r2SCAN ΔSCF run on amorphous InGaZnO4 (cooled at 270 K/ps), hydroxyl's O at interstitial H (charge -1; with two electrons trapped on metals) (remark: a learned potential made the glass; without the cell's charged background, about 0.2 eV higher per unit of positive charge; some sites may ionize in a larger cell; some sites aren't minima in HSE06; most sites include a lasting rearrangement of the glass; most sites are probably less stable than at charge +1) finished: average O 1s binding energy of the 3 sites bonded to 1 In and 1 Ga minus the average for O in the defect-free film = 1.71 eV, ΔE_B(O 1s) relative to the O average in the defect-free film (mean of the 4 sites coordinated to 1 In, 1 Ga and 1 Zn) = 1.56 eV, average O 1s binding energy of the 4 sites bonded to 1 In and 2 Zn minus the average for O in the defect-free film = 1.17 eV
HSE06 ΔSCF on r2SCAN+rVV10 geometries run on dehydrated amorphous SiO2 with strained, exposed Si sites and 1.4 free OH/nm², O atom (in C8H11O2Si; bonded to C and Si; one of 2 alike) of reacted SiPh(OMe)3 (split into C8H11O2Si (on O) and CH3O (on Si)), surface coverage 0.69 nm⁻² (remark: not checked against measurements; one small patch, and a learned potential made the glass; the surface is metastable, as it has a lower form; other products may be lower) finished: core-level O 1s binding-energy shift (relative to O bonded to C and Si in gaseous SiPh(OMe)3) = -0.84 eV
r2SCAN ΔSCF run on amorphous oxide with a metal composition of In:Ga:Zn = 2:1:1, O atom (neighbours Ga at 1.89 Å (which has 4 O), Zn at 2.02 Å (4 O), In at 2.27 Å (6 O), In at 2.35 Å (6 O)), no defects, quench #6 (remark: not checked against measurements; a learned potential made the glass) finished: core-electron binding energy shift ΔCEBE of O 1s from the O mean in the defect-free film = 0.01 eV
r2SCAN ΔSCF run on amorphous oxide with a metal composition of In:Ga:Zn = 1:1:4, O atom (neighbours Zn at 1.98 Å (which has 4 O), Zn at 1.99 Å (4 O), In at 2.19 Å (5 O), In at 2.40 Å (6 O); 2.53 Å from the defect) at interstitial H (charge -1; as H on metal; nearest metals In at 1.8 Å, In at 2.0 Å, Zn at 3.0 Å, Zn at 3.0 Å and Zn at 3.2 Å) (remark: not checked against measurements; a learned potential made the glass; usually not the lowest form at this charge; includes a lasting rearrangement of the glass; without the cell's charged background, about 0.2 eV higher per unit of positive charge) finished: core-electron binding energy shift ΔCEBE of O 1s from the O mean in the defect-free film = -0.74 eV